First-principles data

| formula | space group | case | theory | remark | result |
|---|---|---|---|---|---|
| 4H-SiC | - | substitutional Zn impurity at the C site, 4H structure, hexagonal C lattice site, charge-neutral, spin moment 2 μ_B per defect, 1×10²⁰ defects per cm³ | r²SCAN + T-matrix and Boltzmann transport | this method missed its lab check; leaves out scattering by the defect's spin or reorientation; may not be converged in the phonon mesh | lattice thermal conductivity perpendicular to the c axis at 300 K 132 W/(m·K); lattice thermal conductivity along the c axis at 300 K 120 W/(m·K) |
| α-Al2O3 | R-3c | Ce on Al's site, charge +1, no free-carrier scattering, 1e20 defects/cm³ | r²SCAN + T-matrix and Boltzmann transport | this method missed its lab check on dopants that give free carriers; the defect's scattering is probably a little low; may not be converged in the phonon mesh | lattice thermal conductivity perpendicular to the c axis at 300 K 25.5 W/(m·K); lattice thermal conductivity along the c axis at 300 K 26.4 W/(m·K) |
| C | Fd-3m | V on C's site, charge +1, V relaxed off the site, no free-carrier scattering | HSE06 (partly with r²SCAN force constants) + T-matrix and Boltzmann transport | the same calculation in r2SCAN missed its lab check on dopants that give free carriers; rough, as it's largely extrapolated to long waves; from a small supercell, whose images affect the defect strongly | phononic thermal conductivity at 300 K with 1 × 10²¹ defects per cubic centimetre 219 W/(m·K) |
| beta-Ga2O3 | C2/m | interstitial H, charge +1, no free-carrier scattering, 1e20 defects/cm³, axes b < c < a | HSE06 (partly with r²SCAN force constants) + T-matrix and Boltzmann transport | the same calculation in r2SCAN missed its lab check on dopants that give free carriers; the defect's scattering is probably a little low | lattice thermal conductivity along the a axis at 300 K 11.7 W/(m·K); b-axis lattice thermal conductivity κ_lat at 300 K 18.7 W/(m·K); κ_lat normal to the ab plane at 300 K 15.7 W/(m·K) |
| zinc-blende Ge₀.₅Si₀.₅ | - | substitutional Er impurity at the Si site, ordered supercell, defect charge +1, Er displaced from the lattice site after relaxation, excluding scattering by free carriers | HSE06 (partly with r²SCAN force constants) + T-matrix and Boltzmann transport | the same calculation in r2SCAN missed its lab check on dopants that give free carriers; rough, as it's largely extrapolated to long waves; rough, as its electronic state depends on the k-points; the real, disordered material conducts heat much less well | phononic thermal conductivity at 300 K with 1 × 10²¹ defects per cubic centimetre 8.38 W/(m·K) |
| bixbyite In2O3 | Ia-3 | Fe on In's site, S6-symmetric In site, charge +2, 3 unpaired electrons, no free-carrier scattering, 1e20 defects/cm³ | r²SCAN + T-matrix and Boltzmann transport | this method missed its lab check on dopants that give free carriers; the defect's scattering is probably a little low; leaves out scattering by the defect's spin or reorientation; the change in the bonds probably reaches beyond the atoms calculated | κ_lat at 300 K with the defect modeled as a pure force-constant perturbation 12.1 W/(m·K) |
| cubic BAs | - | substitutional P impurity at the As site, uncharged defects, concentration 1×10^20 cm^-3 | PBEsol (partly with r²SCAN force constants) + T-matrix and Boltzmann transport | the same calculation in r2SCAN missed its lab check | lattice thermal conductivity κ_L at 300 K for a boundary mean free path of 20 nm 20.1 W/(m·K); lattice thermal conductivity κ_L at 300 K for a boundary mean free path of 100 nm 61.8 W/(m·K); lattice thermal conductivity κ_L at 300 K for a boundary mean free path of 1000 nm 154 W/(m·K) |
| wurtzite AlN | P6₃mc | substitutional Ce impurity at the Al site, charge state +1, free-carrier scattering neglected, defect concentration 1 × 10²⁰ cm⁻³, directionally averaged | r²SCAN + T-matrix and Boltzmann transport | this method missed its lab check on dopants that give free carriers; the defect's scattering is probably a little low | κ_lat at 300 K with the defect modeled as a pure force-constant perturbation 138 W/(m·K) |
| wurtzite GaN | P63mc | Si on Ga's site, charge +1, no free-carrier scattering, averaged over directions | HSE06 (partly with r²SCAN force constants) + T-matrix and Boltzmann transport | the same calculation in r2SCAN missed its lab check on dopants that give free carriers; the defect's scattering is probably a little low | κ_L at 300 K with 1 × 10¹⁷ defects/cm³ 238 W/(m·K); lattice thermal conductivity at 300 K for a defect concentration of 1 × 10¹⁸ cm⁻³ 237 W/(m·K); 300 K lattice thermal conductivity at a defect density of 1E19 cm-3 223 W/(m·K); lattice contribution to the thermal conductivity at 300 K with 1 × 10²⁰ defects per cm³ 166 W/(m·K); phononic thermal conductivity at 300 K with 1 × 10²¹ defects per cubic centimetre 82.5 W/(m·K) |
| rutile SnO2 | P42/mnm | interstitial H, charge +1, no free-carrier scattering, 1e20 defects/cm³, averaged over directions | r²SCAN + T-matrix and Boltzmann transport | this method missed its lab check on dopants that give free carriers; the defect's scattering is probably a little low | lattice thermal conductivity κ_L at 300 K for a boundary mean free path of 20 nm 11.2 W/(m·K); lattice thermal conductivity κ_L at 300 K for a boundary mean free path of 100 nm 21.1 W/(m·K); lattice thermal conductivity κ_L at 300 K for a boundary mean free path of 1000 nm 33.2 W/(m·K) |
| BN | F4̄3m | substitutional Sb impurity at the B site, neutral charge state | r²SCAN + T-matrix and Boltzmann transport | this method missed its lab check | κ_L at 300 K with 1 × 10¹⁷ defects/cm³ 806 W/(m·K); lattice thermal conductivity at 300 K for a defect concentration of 1 × 10¹⁸ cm⁻³ 753 W/(m·K); 300 K lattice thermal conductivity at a defect density of 1E19 cm-3 537 W/(m·K); lattice contribution to the thermal conductivity at 300 K with 1 × 10²⁰ defects per cm³ 207 W/(m·K) |
| cubic GaAs | - | substitutional Al impurity at the Ga site, uncharged defects, concentration 1×10^20 cm^-3 | r²SCAN + T-matrix and Boltzmann transport | this method missed its lab check | lattice thermal conductivity κ_L at 300 K for a boundary mean free path of 20 nm 6.61 W/(m·K); lattice thermal conductivity κ_L at 300 K for a boundary mean free path of 100 nm 14.3 W/(m·K); lattice thermal conductivity κ_L at 300 K for a boundary mean free path of 1000 nm 26.5 W/(m·K) |
| zinc-blende AlAs | F-43m | interstitial Zn, charge +2, no free-carrier scattering | PBEsol (partly with r²SCAN force constants) + T-matrix and Boltzmann transport | the same calculation in r2SCAN missed its lab check on dopants that give free carriers; the defect's scattering is probably a little low | κ_L at 300 K with 1 × 10¹⁷ defects/cm³ 70.4 W/(m·K); lattice thermal conductivity at 300 K for a defect concentration of 1 × 10¹⁸ cm⁻³ 69.2 W/(m·K); 300 K lattice thermal conductivity at a defect density of 1E19 cm-3 59.9 W/(m·K); lattice contribution to the thermal conductivity at 300 K with 1 × 10²⁰ defects per cm³ 32.7 W/(m·K); phononic thermal conductivity at 300 K with 1 × 10²¹ defects per cubic centimetre 12.8 W/(m·K) |
| monoclinic HfO2 | P21/c | vacancy on O's site, fourfold O site, charge +2, no free-carrier scattering, 1e20 defects/cm³, axes a < b < c | HSE06 (partly with r²SCAN force constants) + T-matrix and Boltzmann transport | the same calculation in r2SCAN missed its lab check on dopants that give free carriers; the defect's scattering is probably a little low; the host's anharmonic force constants fit less well than usual; a lower structure may have been missed; this charge state may not be the stable one | lattice thermal conductivity along the a axis at 300 K 10.6 W/(m·K); b-axis lattice thermal conductivity κ_lat at 300 K 10.7 W/(m·K); κ_lat normal to the ab plane at 300 K 9.01 W/(m·K) |